Computed values

Crystal & Symmetry & Case & Functional & Remark & Substitution energy [eV] \\
\hline
Ru$_{2}$Al$_{3}$ & I4/mmm & nickel-for-aluminum substitution (next to 9 Al and 5 Ru), 1 in 27 & r²SCAN & - & 1.79 \\
TiNi$_{4}$Cu & F$\bar{4}$3m & molybdenum-for-titanium substitution, 1 in 4 & r²SCAN & - & 1.82 \\
keatite (silicon(IV) oxide) & - & zinc-for-silicon substitution (site 1 of 2), 1 in 12 & GGA-PBEsol & - & 9.10 \\
La$_{2}$Rh$_{3}$Zn & R$\bar{3}$m & indium-for-zinc substitution, 1 in 4 & LDA & doubtful: it includes the strain energy of another functional's geometry & 0.10 \\
Ca$_{5}$Ge$_{3}$O & Fmmm & silicon-for-germanium substitution (8-fold site), 1 in 12 & r²SCAN+rVV10 & - & 0.55 \\
HfB2 & P-3m1 & S substituting for B, 1 in 36 & r²SCAN+D3(BJ)-ATM & - & 5.11 \\
ZrCuSn & P$\bar{6}$m2 & lead-for-tin substitution, 1 in 12 & r²SCAN & - & 0.78 \\
chalcopyrite AgInS2 & I-42d & Se substituting for In, 1 in 8 & vdW-DF-cx & doubtful: it includes the strain energy of another functional's geometry & 3.19 \\
full-Heusler MnCo$_{2}$Ge & - & titanium-for-cobalt substitution, 1 in 16 & GGA-PBEsol & doubtful & 0.42 \\
Cu$_{2}$HgSiS$_{3}$Te & Cm & germanium-for-silicon substitution, 1 in 4 & HSE & - & 0.72 \\
CaZnO2 & P3121 & Ag substituting for Zn, 1 in 9 & r²SCAN+D4 & - & 3.65 \\
Na$_{2}$TlInS$_{4}$ & P2/m & mercury-for-thallium substitution, 1 in 4 & GGA-PBEsol & - & 0.97 \\
La$_{5}$Ni$_{5}$Cu$_{2}$ & C2/m & yttrium-for-lanthanum substitution (11-fold site), 1 in 15 & PET-MAD-S 1.6 (machine-learned potential) & - & -0.21 \\
MgGa$_{3}$ & Pm$\bar{3}$m & silicon-for-gallium substitution, 1 in 24 & GGA-PBEsol & - & 0.50 \\
Cs2PdI2Br4 & I4/mmm & Te substituting for Br, 1 in 16 & r²SCAN & doubtful & 1.57 \\
NbMoAlC & P6$_{3}$mc & chromium-for-molybdenum substitution, 1 in 8 & mBEEF & doubtful: it includes the strain energy of another functional's geometry & 0.63 \\
magnesium aluminium oxide spinel & Fd$\bar{3}$m & indium-for-magnesium substitution, 1 in 8 & GGA-PBEsol & - & 5.33 \\
Al6Ge5 & R-3c & Sn substituting for Ge (6-fold site), 1 in 20 & r²SCAN & - & 0.49 \\
BaTaRuAs$_{2}$ & I$\bar{4}$m2 & tin-for-arsenic substitution, 1 in 10 & r²SCAN+SOC & doubtful: it includes the strain energy of another functional's geometry & 1.61 \\
Ga$_{5}$AlP$_{2}$Sb$_{4}$ & P3m1 & indium-for-aluminum substitution, 1 in 4 & LDA & doubtful: it includes the strain energy of another functional's geometry & 0.45 \\
CdGa4P4S & Cm & Hg substituting for Ga (site 2 of 4), 1 in 12 & r²SCAN & - & 2.28 \\
YAg2Si2 & I4/mmm & Ca substituting for Y, 1 in 5 & r²SCAN+rVV10 & - & 0.60 \\
CoNi$_{4}$Si$_{10}$ & C2/m & antimony-for-silicon substitution (site 1 of 5), 1 in 30 & mBEEF & doubtful: it includes the strain energy of another functional's geometry & 1.72 \\
Zr$_{5}$Ru$_{6}$Al & C2/m & tantalum-for-zirconium substitution (site 3 of 3), 1 in 10 & r²SCAN+SOC & doubtful: it includes the strain energy of another functional's geometry & 0.32 \\
Sr$_{2}$NiTaO$_{6}$ & I4/m & lanthanum-for-strontium substitution, 1 in 8 & HSE & doubtful: it includes the strain energy of another functional's geometry & -3.88 \\
MoNi$_{5}$ & Cmmm & palladium-for-nickel substitution (site 3 of 3), 1 in 30 & r²SCAN & - & 0.14 \\
Rb$_{6}$HgS$_{4}$ & P6$_{3}$mc & phosphorus-for-sulfur substitution (8-fold site), 1 in 16 & PET-OMat-S (machine-learned potential) & - & 2.61 \\
ScCuHfS4 & Imma & P substituting for S (next to 1 Cu, 1 Hf and 2 Sc), 1 in 16 & r²SCAN & - & 2.61 \\
PtNi$_{3}$CuAl$_{3}$ & P4mm & palladium-for-platinum substitution, 1 in 4 & r²SCAN+rVV10 & - & 0.14 \\
ordered Sc$_{0.25}$Ga$_{0.5}$Al$_{0.25}$N & Pm & hafnium-for-scandium substitution, 1 in 4 & LDA & doubtful: it includes the strain energy of another functional's geometry & 1.74 \\
L12 TiPd3 & Pm-3m & As substituting for Pd, 1 in 24 & r²SCAN & - & 1.94 \\
M-gadolinium orthoniobate & - & gold-for-niobium substitution, 1 in 4 & r²SCAN & - & 12.32 \\